hydroxylated monoclinic ZrO2(001) surface (7.5 bridging OH/nm²), C atom (in C6H17HfN2O; bonded to 3 H and C; one of 2 alike) of the adsorbed product of the step O-Hf(NEtMe)3* + H2O → O-Hf(NEtMe)2(OH)* + HNEtMe (earlier: Hf(NEtMe)4 binds at O-H and loses NEtMe as HNEtMe), surface concentration Γ = 0.93 nm⁻²; HSE06 ΔSCF on r2SCAN+rVV10 geometries (remark: its lab check passed, but had no case like this; the product may have lower forms); BE(C 1s) relative to E_vac of the surface prior to adsorption (single-line experimental calibration) 289.48 eV
hydroxylated anatase TiO2(001) at a terminal OH coverage of 4.7 nm⁻², C atom (in C8H20N2Ti; bonded to 3 H and C; one of 4 alike) of the adsorbed product of the step O-H* + O-Ti(NEt2)3* → (O)2Ti(NEt2)2* + HNEt2 (earlier: Ti(NEt2)4 binds at O-H and loses NEt2 as HNEt2), surface concentration Γ = 0.78 nm⁻²; PBEsol ΔSCF on r2SCAN+rVV10 geometries (remark: its lab check passed, but had no case like this; the real surface's full reconstruction is left out; the product may have lower forms); BE(C 1s) relative to E_vac of the surface prior to adsorption (single-line experimental calibration) 290.20 eV
NH2- and H-passivated Si(100)-2×1 (one of each per dimer, NH2 lining one side of the row and H the other), C atom (bonded to 3 H and N; one of 8 alike) of intact adsorbed Zr(NMe2)4, surface concentration Γ = 0.85 nm⁻²; r2SCAN ΔSCF on r2SCAN+rVV10 geometries (remark: its lab check passed, but had no case like this); BE(C 1s) relative to E_vac of the surface prior to adsorption (single-line experimental calibration) 289.71 eV
bare (111)-oriented rhodium surface, C atom (in C3H9Si; bonded to 3 H and Si; one of 3 alike) of the adsorbed product of the step SiMe3(NMe2) → SiMe3* + NMe2*, surface concentration Γ = 1.01 nm⁻²; r2SCAN ΔSCF on r2SCAN+rVV10 geometries (remark: its lab check passed, but had no case like this; the product may have lower forms); C 1s binding energy (referenced to the Fermi level, calibrated to one measured line) 283.29 eV
hydroxylated hexagonal La2O3(0001), with 10.0 OH per nm², C atom (in C2H6Al; bonded to 3 H and Al; one of 2 alike) of the adsorbed product of the step O-H* + AlMe3 → O-AlMe2* + CH4, coverage 0.83 per nm²; HSE06 ΔSCF on r2SCAN+rVV10 geometries (remark: its lab check passed, but had no case like this; one of several forms of this termination; the surface is metastable, as it has a lower form; the product may have lower forms; a little less sure, as it converged slowly); BE(C 1s) relative to E_vac of the surface prior to adsorption (single-line experimental calibration) 287.28 eV
bare Ge(100), with buckled dimers (p(2×2)), C atom (bonded to 3 H and Al; one of 2 alike) of intact adsorbed AlMe2(OiPr), coverage 0.78 per nm²; HSE06 ΔSCF on r2SCAN+rVV10 geometries (remark: its lab check passed, but had no case like this); BE(C 1s) relative to E_vac of the surface prior to adsorption (single-line experimental calibration) 287.96 eV
bare Cu2O(111), C atom (in C13H17HfO; bonded to 3 H and C; one of 2 alike) of reacted Hf(MeCp)2Me(OMe) (split into C13H17HfO (on O) and CH3 (on Cu)), coverage 0.81 per nm²; HSE06 ΔSCF on r2SCAN+rVV10 geometries (remark: its lab check passed, but had no case like this; another termination may be more stable; the surface is metastable, as it has a lower form; includes a rearrangement of the slab; other products may be lower); BE(C 1s) relative to E_vac of the surface prior to adsorption (single-line experimental calibration) 290.22 eV
hydroxylated α-Al2O3 (0001) facet with bridge-bonded OH at a surface concentration of 15.3/nm², C atom (in a molecule with no bond to the surface; bonded to 3 H and Si; one of 3 alike) of intact adsorbed SiMe3(NMe2), surface concentration Γ = 0.73 nm⁻²; PBEsol ΔSCF on r2SCAN+rVV10 geometries (remark: its lab check passed, but had no case like this); BE(C 1s) relative to E_vac of the surface prior to adsorption (single-line experimental calibration) 288.89 eV
HfO2(-111) (monoclinic, clean surface), C atom (in C3H7O; bonded to H, O and 2 C) of the adsorbed product of the step Ti(OiPr)4 → Ti(OiPr)3* + OiPr*, surface concentration Γ = 0.76 nm⁻²; HSE06 ΔSCF on r2SCAN+rVV10 geometries (remark: its lab check passed, but had no case like this; the product may have lower forms); BE(C 1s) relative to E_vac of the surface prior to adsorption (single-line experimental calibration) 291.23 eV
α-cristobalite SiO2(101) with 4.9 single silanols per nm², C atom (in C6H13O3V; bonded to 3 H and C; C-C 1.49 Å; one of 2 alike) of the adsorbed product of the step O-VO(OiPr)2* + H → O-VO(OiPr)(OCMe2)* + H2 (earlier: VO(OiPr)3 binds at O-H and loses OiPr as iPrOH), coverage 0.61 per nm²; HSE06 ΔSCF on r2SCAN+rVV10 geometries (remark: its lab check passed, but had no case like this; the product may have lower forms; less sure, as electrons probably drifted into a level that the hole pulls down); BE(C 1s) relative to E_vac of the surface prior to adsorption (single-line experimental calibration) 291.07 eV
bare Co(0001), C atom (bonded to 2 O and C) of intact adsorbed tBuCOOH, coverage 1.19 per nm²; PBEsol ΔSCF on r2SCAN+rVV10 geometries (remark: its lab check passed, but had no case like this); C 1s binding energy (referenced to the Fermi level, calibrated to one measured line) 287.34 eV
bare (111)-oriented aluminum surface, C atom (in CO; bonded to O, and to Al of the surface) of reacted CO2 (split into O (on Al) and CO (on Al)), surface concentration Γ = 0.91 nm⁻²; r2SCAN ΔSCF on r2SCAN+rVV10 geometries (remark: its lab check passed, but had no case like this; other products may be lower); C 1s binding energy (referenced to the Fermi level, calibrated to one measured line) 285.82 eV